Simulation summary

GGA-PBEsol gives Al2IrCr (Fm-3m) a bulk modulus of 188 GPa. GGA-PBEsol gives Ga2Ni3Mn (P-3m1) a bulk modulus of 177 GPa. PET-OMat-S (machine-learned potential) gives Na2K3RbAs2 (P3m1) a bulk modulus of 14 GPa. GGA-PBEsol gives Mg3Hg2Se5 (I-4m2) a bulk modulus of 49 GPa. PET-OMat-S (machine-learned potential) gives CoZrHfAs (P2_1/m) a bulk modulus of 140 GPa. r²SCAN gives CdZr2Mg2 (I4/mmm) a bulk modulus of 68 GPa. PET-OMAD-S (machine-learned potential) predicts that Ga3RuSr2 (P6_3/mmc) has a bulk modulus of 52 GPa. EAM (force field) gives Ta3WMo8 (Immm) a bulk modulus of 253 GPa. SevenNet-l3i5 (machine-learned potential) predicts that Sn4Mo3ReW4 (Amm2) has a bulk modulus of 125 GPa. GGA-PBEsol predicts that PdPtFeV (I-4m2) (remark: doubtful) has a bulk modulus of 217 GPa. EAM (force field) predicts that AuNiPdTi (I-4m2) has a bulk modulus of 137 GPa. LDA predicts that AlGa2As3 (C2) has a bulk modulus of 75 GPa. PET-OMat-S (machine-learned potential) predicts that Zn2HgCdTe4 (I-4) has a bulk modulus of 38 GPa. GGA-PBEsol gives zinc germanium nitride (I-42d) a bulk modulus of 182 GPa. r²SCAN predicts that SrZrSb2O8 (Cmmm) has a bulk modulus of 169 GPa. PBEsol+U gives ZnMgSi2Sb2As2 (C2) a bulk modulus of 58 GPa. GGA-PBEsol gives Al3Pd4Zr (R-3m) a bulk modulus of 150 GPa. PET-OMat-S (machine-learned potential) gives Zn4Ir2Ru2Sc3Mg (Cm) a bulk modulus of 124 GPa. PET-OMat-S (machine-learned potential) gives Ni5Ta (Cmmm) a bulk modulus of 206 GPa. SevenNet-0 (machine-learned potential) predicts that AlIn2Zr3 (P4/mmm) has a bulk modulus of 96 GPa. MACE-MPA-0 (machine-learned potential) predicts that TaCaNO2 (Pmc2_1) has a bulk modulus of 120 GPa. PBE0 predicts that Pb2Sb2O4ICl (Amm2) has a bulk modulus of 35 GPa. PET-OMAD-S (machine-learned potential) gives ZnPdRhMg (F-43m) a bulk modulus of 139 GPa. PET-MAD-S 1.6 (machine-learned potential) predicts that PdAu3Cu2Sn8 (Pm) has a bulk modulus of 80 GPa. PET-OMat-S (machine-learned potential) predicts that Y2SbTe (R-3m) has a bulk modulus of 61 GPa. LDA predicts that Sr2Ba2Se3Te (Pmmm) has a bulk modulus of 45 GPa. GGA-PBEsol predicts that NiInSb (F-43m) has a bulk modulus of 96 GPa. r²SCAN predicts that Co2PdAu6 (C2/m) has a bulk modulus of 154 GPa. PET-OMAD-S+D3(BJ) (machine-learned potential) gives Hg5S3Se2 (C2) a bulk modulus of 59 GPa. Measurements on CaZrO3 (Pnma) find a bulk modulus of 154 GPa. GGA-PBEsol gives calcium zirconate (R3c) a bulk modulus of 154 GPa. HSEsol predicts that CsK2Br3 (I4/mmm) has a bulk modulus of 14 GPa. PET-OMAD-S (machine-learned potential) gives Ag2Ta5Hf (P-4m2) a bulk modulus of 168 GPa.